First-principles data

beta-SiC, carbon-site cobalt, charge state +1, off-site Co (interstitial–vacancy-like), free-carrier scattering neglected, defect concentration 1×10²⁰ cm⁻³ by PBEsol (partly with r2SCAN force constants) + T-matrix and Boltzmann transport (remark: the same calculation in r2SCAN missed its lab check on dopants that give free carriers; the defect's scattering is probably a little low; may not be converged in the phonon mesh; from a small supercell, whose images affect the defect strongly; rough, as a distortion around the defect is nearly unstable) -> lattice thermal conductivity at 200 K 148 W/(m K), lattice thermal conductivity at 400 K 108 W/(m K), lattice thermal conductivity at 600 K 84.8 W/(m K)
cubic diamond (C), zinc substitutional, charge state +1, 3 unpaired electrons, free-carrier scattering neglected, defect concentration 1 × 10²⁰ cm⁻³ by HSE06 (partly with r2SCAN force constants) + T-matrix and Boltzmann transport (remark: the same calculation in r2SCAN missed its lab check on dopants that give free carriers; leaves out scattering by the defect's spin or reorientation; from a small supercell, whose images affect the defect strongly) -> lattice thermal conductivity at 200 K 1010 W/(m K), lattice thermal conductivity at 400 K 563 W/(m K), lattice thermal conductivity at 600 K 484 W/(m K)
MgO in No. 225, interstitial phosphorus atom, defect charge +3, concentration 1e20 cm⁻³, carrier-phonon scattering not included by PBEsol (partly with r2SCAN force constants) + T-matrix and Boltzmann transport (remark: the same calculation in r2SCAN missed its lab check on dopants that give free carriers; the defect's scattering is probably a little low) -> lattice thermal conductivity at 200 K 40.1 W/(m K), lattice thermal conductivity at 400 K 24.3 W/(m K), lattice thermal conductivity at 600 K 17.4 W/(m K)
wurtzite AlN in No. 186, nitrogen-site hydrogen, q = -2, H relaxed into a vacancy–H_i-like complex, phonon–electron scattering omitted, n$_{def}$ = 1 × 10^20 cm^-3, directional avg. by r2SCAN + T-matrix and Boltzmann transport (remark: this method missed its lab check on dopants that give free carriers; the defect's scattering is probably a little low; its structure depends on the supercell's size) -> lattice thermal conductivity at 200 K 225 W/(m K), lattice thermal conductivity at 400 K 116 W/(m K), lattice thermal conductivity at 600 K 82.2 W/(m K)